ωB97M-V/SMD//B3LYP-D4 run on aqueous oxidation of the Si-Si bond of SiF3-SiH2CH3 (a cluster model of carbon-doped silicon) by H2O2, 3 additional explicit water molecules, 1 M etchant, stepwise oxidation (remark: this method missed its lab check) finished: electronic energy of the reactant complex relative to the separated reactants = -25.4 kJ/mol, electronic energy of the first transition state relative to the separated reactants (Si-O forms and H transfer) = -12.6 kJ/mol, electronic energy of the intermediate relative to the separated reactants (adduct) = -19.6 kJ/mol, electronic energy of the second transition state relative to the separated reactants (Si-O forms, Si-Si breaks, O-O breaks and H transfer) = 10.2 kJ/mol, electronic energy of the product complex relative to the separated reactants = -600.9 kJ/mol
ωB97M-V/C-PCM//B3LYP-D4 run on H3O⁺-mediated Ge–Si bond hydrolysis in GeH(SiH3)2–SiH3 (SiGe cluster model) in aqueous solution, 1 M etchant, +3 explicit H2O, direct reaction, no adduct formed (remark: this method missed its lab check; the change with temperature is unreliable; ωB97M-V's barriers for Ge and SiGe are far above those from measured etch rates) finished: log10 of the Eyring rate per bond in s⁻¹ (80 °C, 1 mol/L of etchant) = -19.4, log10 of the Eyring rate per bond in s⁻¹ (160 °C, 1 mol/L of etchant) = -15.0
ωB97M-V/SMD//B3LYP-D4 run on the aqueous cleavage of the Si-H bond of SiH(GeH3)2-H (a cluster model of SiGe) by water (helped by H3PO4), 3 further explicit waters, etchant at 1 mol/L, direct path with no adduct (remark: this method missed its lab check) finished: Gibbs energy of the reactant complex relative to the separated reactants (25 °C) = 25.6 kJ/mol, Gibbs energy of the transition state relative to the separated reactants (Si-O forms, Si-H breaks and 4 H transfers, 25 °C) = 139.3 kJ/mol, Gibbs energy of the product complex relative to the separated reactants (25 °C) = -24.5 kJ/mol
PBEsol ΔSCF on r2SCAN+rVV10 geometries run on bare InP(110), I atom (bonded to In of the surface) of reacted SiH2I2 (split into H2ISi (on In and P) and I (on In)), coverage 0.68 per nm² (remark: not checked against measurements; other products may be lower) finished: core-level I 3d5/2 binding-energy shift (relative to I bonded to Si in gaseous SiH2I2) = -2.81 eV